Simulation summary

Q: What does r2SCAN+rVV10 give for a full inhibitor layer of phenol (bound by phenol → C6H5O* + H*, opening a bond of the surface) on methylated a-SiO2 (SiOCH model) with 2.8 Si-CH3 and 1.4 OH per nm² (inhibitor coverage 3.4 nm⁻² (molecules), 1.45 nm² cell) (remark: one patch of a glass that a learned potential made; the slab may have a lower form; this layer may not form)?
A: The ⟨d(O–Si)⟩ for bonds to the surface is 1.64 Å, the mean net Bader charge of the largest adsorbed fragment per molecule is -0.83 e and the μ_cell(inhibited) − μ_cell(uninhibited), positive for the positive end outward is 0.01 e Å.

Task: estimate the r2SCAN+rVV10 result for a full inhibitor layer of CF3COOH (bound by CF3COOH + NH2* → C2O2F3* + NH3) on a-Si3N4 with an areal density of 4.3 per nm² for NH2 and 4.3 per nm² for NH (inhibitor coverage 3.4 nm⁻² (molecules), 1.16 nm² cell) (remark: one patch of a glass that a learned potential made; the slab has a lower form).
Answer: ⟨d(O–Si)⟩ for bonds to the surface 1.70 Å, mean net Bader charge of the largest adsorbed fragment per molecule -0.88 e and μ_cell(inhibited) − μ_cell(uninhibited), positive for the positive end outward -1.35 e Å